Calculated properties

compound	space group	case	method	result
C$_{12}$H$_{12}$BIN$_{8}$Pb(011) surface	P$\bar{1}$, #2	terminated by I (out of CNH$_{3}$I), with H, Pb, C (out of C$_{2}$H), N, half a plane of H, CH (out of C$_{2}$H), NH, C, C$_{2}$N, CNH$_{3}$ (out of CNH$_{3}$I) and CH beneath	r²SCAN+rVV10	outward shift δz of outer I atoms with respect to mid-slab -0.44 Å
SrRh2O6	P-31m	(10-11) surface, ending in 2 O over Rh	r2SCAN	outward shift δz of outer O atoms with respect to mid-slab -0.02 Å
Ta$_{5}$Mn(110) surface	P4/mmm, #123	Ta$_{5}$Mn-terminated, with Ta$_{5}$Mn beneath	r2SCAN	outward shift δz of outer Mn atoms with respect to mid-slab -0.30 Å
Th$_{6}$Mg$_{23}$(100) surface	Fm$\bar{3}$m, #225	terminated by half a plane of Mg, with Th beneath	r2SCAN	outward shift δz of outer Mg atoms with respect to mid-slab -0.34 Å